Simulation summary

formula; symmetry; case; method; result
SrHgC2O6; R-3, No. 148; -; r2SCAN; lowest optical-branch frequency at the BZ center (negative for an imaginary mode) 14.34 cm-1
Mg3BN3; P4/mmm, No. 123; -; r2SCAN; lowest optical-branch frequency at the BZ center (negative for an imaginary mode) 152.3 cm-1
Sc3Ni2Zn; P4/mmm, No. 123; -; r2SCAN; lowest optical-branch frequency at the BZ center (negative for an imaginary mode) 93.56 cm-1
CsYHgF6; P312; +1% uniaxial strain along [0001]; r2SCAN; "lowest optical-branch frequency at the BZ center (negative for an imaginary mode) 50.25 cm-1; direction-averaged optical dielectric constant 2.079; isotropically averaged refractive index n(λ → ∞) 1.442; extraordinary minus ordinary refractive index -0.070"
NbRuIrCo; Pmmm, No. 47; -1.6% isotropic strain within the (001) plane; PBEsol; lowest optical-branch frequency at the BZ center (negative for an imaginary mode) 151.9 cm-1
In4Ni4BiSb3; P-43m; -; LDA; lowest optical-branch frequency at the BZ center (negative for an imaginary mode) 60.73 cm-1
ordered W0.5Mo0.5Se2; Cm, No. 8; -; optB88-vdW; lowest optical-branch frequency at the BZ center (negative for an imaginary mode) 98.42 cm-1
AgBiF4; P4/mmm; -; r2SCAN; "lowest optical-branch frequency at the BZ center (negative for an imaginary mode) 57.29 cm-1; direction-averaged optical dielectric constant 3.145; isotropically averaged refractive index n(λ → ∞) 1.773; extraordinary minus ordinary refractive index -0.055"
Rb2KTcO4; I-4, No. 82; under an applied pressure of 10 GPa; r2SCAN+D3(BJ)-ATM; "lowest optical-branch frequency at the BZ center (negative for an imaginary mode) 83.84 cm-1; direction-averaged optical dielectric constant 3.477; isotropically averaged refractive index n(λ → ∞) 1.865"
Cd4BeTe5; R3m, No. 160; -; HSE06; lowest optical-branch frequency at the BZ center (negative for an imaginary mode) 23.11 cm-1
ScLa2Y; P4/mmm, No. 123; -; HSE06; lowest optical-branch frequency at the BZ center (negative for an imaginary mode) -34.29 cm-1
Ruddlesden-Popper Ba2ZrO4; -; -3% isotropic strain within the (001) plane; r2SCAN; "lowest optical-branch frequency at the BZ center (negative for an imaginary mode) 92.40 cm-1; direction-averaged optical dielectric constant 4.186; isotropically averaged refractive index n(λ → ∞) 2.046; extraordinary minus ordinary refractive index 0.004"
YAuNiGe2; I-4m2, No. 119; -; PET-OMat-S (machine-learned potential); lowest optical-branch frequency at the BZ center (negative for an imaginary mode) 45.59 cm-1
Cs2NaInF6; Fm-3m; -; PBEsol; lowest optical-branch frequency at the BZ center (negative for an imaginary mode) 69.70 cm-1
Sn3SeS5; R3, No. 146; -2.25% strain applied along the [11-20] axis; PET-OMAD-S+D3(BJ) (machine-learned potential); lowest optical-branch frequency at the BZ center (negative for an imaginary mode) 67.42 cm-1
ordered Sn0.2Ge0.4Si0.4; R3m, No. 160; -; SevenNet-l3i5 (machine-learned potential); lowest optical-branch frequency at the BZ center (negative for an imaginary mode) 42.74 cm-1
wurtzite InAs; P63mc; +2% uniaxial strain along [11-20], other dimensions held; LDA; lowest optical-branch frequency at the BZ center (negative for an imaginary mode) 39.83 cm-1
Sc3Zr; Pm-3m, No. 221; -; MACE-MPA-0 (machine-learned potential); lowest optical-branch frequency at the BZ center (negative for an imaginary mode) 119.9 cm-1
Al3N2P; I-4m2; on the lattice of Ga3N2P; r2SCAN; lowest optical-branch frequency at the BZ center (negative for an imaginary mode) 191.1 cm-1
ordered MnS0.8Se0.2; Cm, No. 8; keeping the Cd5S4Se lattice; SevenNet-0 (machine-learned potential); lowest optical-branch frequency at the BZ center (negative for an imaginary mode) 70.15 cm-1
Pt5Pd; Cmmm; +1.5% shear strain between [001] and [100]; PET-MAD-S 1.6 (machine-learned potential); lowest optical-branch frequency at the BZ center (negative for an imaginary mode) 92.82 cm-1
ScGe; Cmcm, No. 63; +1.6% biaxial strain in (001), no Poisson relaxation; PBEsol; lowest optical-branch frequency at the BZ center (negative for an imaginary mode) 108.0 cm-1
Cu2ZnSnSeTe3; Cm, No. 8; +2% isotropic strain within the (001) plane; PET-OMat-S (machine-learned potential); lowest optical-branch frequency at the BZ center (negative for an imaginary mode) 49.99 cm-1
Pt3Au2Cu; P-3m1, No. 164; -0.5% strain applied along the [1-100] axis; r2SCAN; lowest optical-branch frequency at the BZ center (negative for an imaginary mode) 26.75 cm-1